compound; symmetry; case; functional; longest Ba bond length in the first coordination shell [Å]; strain component in the direction normal to (010) [%]
BaNb2O6 (barium metaniobate); No. 51; +0.8% biaxial strain in the (010) plane; r²SCAN; 2.902; -0.183